Q: What does GGA-PBEsol give for a (101) slab of CrCuAl (P4/nmm) (8.3 Å slab)?
A: The surface energy is 2.43 J/m².

Task: estimate the HSE result for a (100) slab of BaLaBi (I4/mmm) (9.9 Å slab).
Answer: computed band gap 0.00 eV

Task: estimate the HISS result for a slab cut parallel to the (11-20) plane of LaAuGe (~9 Å thick, indexed on the ordered crystal's axes).
Answer: computed band gap 0.00 eV

Q: What does revTPSS give for Ta2W3Al6 (Amm2)?
A: The density of states within about 0.4 eV of the Fermi level is 0.476 states/eV per atom.

Q: What does PET-OMat-S (machine-learned potential) give for a (100) slab of CdZnSSe (Pmn21) (4.0 Å slab)?
A: The surface energy is 0.24 J/m².

Q: What does r²SCAN give for a (110) slab of Y5Ag (P4/mmm) (5.0 Å slab)?
A: The surface energy is 0.92 J/m².

Task: estimate the HSE result for a (110) slab of Ti4MoIr5 (P4/mmm) (4.0 Å slab).
Answer: work function 4.46 eV

Q: What does HSEsol+SOC give for a (100) slab of HfTi2O (Cmmm) (11.4 Å slab)?
A: The density of states within about 0.2 eV of the Fermi level is 0.489 states/eV per atom.

Q: What does vdW-DF3-opt1 give for Sc3HfCu2 (P4/mmm)?
A: The density of states within about 0.2 eV of the Fermi level is 0.934 states/eV per atom.

Task: estimate the GGA-PBEsol result for a neutral native Au interstitial (Au(i)) in SrAuF4 (I4/mcm) (24 atoms per supercell, pure elements as reference).
Answer: defect formation energy 1.66 eV

Task: estimate the SevenNet-0 (machine-learned potential) result for IrRh5Sn8 (P-1).
Answer: transverse speed of sound in a polycrystal 1.772 km/s and elastic Debye temperature 218.1 K

Q: What does HSE give for a (100) slab of InSb2Se (P-1) (8.0 Å slab)?
A: The ionization potential is 5.19 eV.

Task: estimate the rev-vdW-DF2 result for a neutral native O interstitial (O(i)) in KLi6IrO6 (R-3m) (28 atoms per supercell, pure elements as reference) (remark: doubtful: it includes the strain energy of another functional's geometry).
Answer: defect formation energy 0.83 eV

Q: What does r²SCAN give for a sheet of Ge2S3Se?
A: The lattice constant a is 3.467 Å, the lattice constant b is 11.97 Å, the mean distance to the nearest neighbour is 2.428 Å, the height between the outermost atoms is 3.143 Å and the mean distance from Se to its 3 nearest neighbours is 2.528 Å.

Task: estimate the B3PW91 result for Ba3SrN2FBr (Pm).
Answer: computed band gap 2.56 eV

Task: estimate the GGA-PBEsol result for Ni substituting for Mn in Li2MnBr5 (Cm) (1 in 4).
Answer: net spin moment of the cell 3 μB and largest spin moment on one atom 3.589 μB

Task: estimate the GGA-PBEsol result for the (001) surface of BaIn4Ge2 (P42/mnm) (6.7 Å film).
Answer: surface energy 0.51 J/m²

Q: What does GGA-PBEsol give for Se substituting for Br (site 1 of 3) in CsInBr3 (P-1) (1 in 18)?
A: The change in volume per atom is 0.948 %.

Task: estimate the GGA-PBEsol result for SrCu3 (R-3m).
Answer: density of states within about 0.4 eV of the Fermi level 0.407 states/eV per atom

Q: What does v2-sregTM give for the (110) surface of Zr2PdGa (P4/mmm) (6.4 Å film)?
A: The density of states within about 0.2 eV of the Fermi level is 0.884 states/eV per atom.

Q: What does GGA-PBEsol give for a neutral Ni vacancy in HfTiMoNi (P4mm) (32-atom cell)?
A: The density of states within about 0.4 eV of the Fermi level is 0.895 states/eV per atom.

Task: estimate the HSE result for a neutral native Al interstitial (Al(i)) in LuAuAl (P31m) (27 atoms per supercell, pure elements as reference) (remark: doubtful: it includes the strain energy of another functional's geometry).
Answer: defect formation energy 2.80 eV

Q: What does GGA-PBEsol give for a (010) slab of Ga3P2As (Cc) (11.7 Å slab)?
A: The electron affinity is 4.21 eV.

Q: What does HSE give for substitutional Pt on the Ni site (PtNi) (site 1 of 2) in HfTaNi6 (P-6m2) (1/18 substitution)?
A: The density of states within about 0.4 eV of the Fermi level is 0.277 states/eV per atom.